formula	symmetry	case	theory	remark	result
InGaSSe	-	2D form, biaxial strain ε_∥ = +0.5%	LDA	-	hole effective mass (harmonic mean over directions) 0.276 m_0; energy relative to the unstrained structure 0.421 meV/atom; average in-plane stress σ_2D (+ tensile, − compressive) 0.426 N/m
Mg2CaHgO4	R3m	at 20 GPa	vdW-DF	doubtful	hole effective mass (harmonic mean over directions) 1.402 m_0
ZrSSe	P3m1	-	r²SCAN	-	hole effective mass (harmonic mean over directions) 0.397 m_0
BaBrI	-	2D form	PBE+D3(BJ)	-	hole effective mass (harmonic mean over directions) 1.411 m_0
Hg2Zn3S4Se	Imm2	shear strain of +1.5% between the [100] and [010] directions	GGA-PBEsol	-	hole effective mass (harmonic mean over directions) 0.171 m_0; energy relative to the unstrained structure 0.227 meV/atom; shear stress σ_s 0.218 GPa
Li2PtP2O7	Imma	-	rSCAN	doubtful	hole effective mass (harmonic mean over directions) 0.721 m_0
NaLaZr2O6	Pmma	+3.6% biaxial strain parallel to (010)	GGA-PBE	doubtful	hole effective mass (harmonic mean over directions) 4.779 m_0
GeSi6	R3m	-	GGA-PBEsol	-	hole effective mass (harmonic mean over directions) 0.209 m_0
Na2ZnSiO4	Pc	-2.4% biaxial strain in the (001) plane	GGA-PBE	doubtful	hole effective mass (harmonic mean over directions) 2.948 m_0
Bi2ScLuO6	P3m1	-	LDA	-	hole effective mass (harmonic mean over directions) 0.500 m_0
beta-NaS	-	+1.5% biaxial strain parallel to (11-20)	GGA-PBEsol	doubtful	hole effective mass (harmonic mean over directions) 0.897 m_0
Mg2TiGeO6	R3	-0.8% biaxial strain parallel to (10-10)	GGA-PBE	-	hole effective mass (harmonic mean over directions) 1.647 m_0; energy relative to the unstrained structure 1.296 meV/atom; average in-plane stress (tensile positive) -2.435 GPa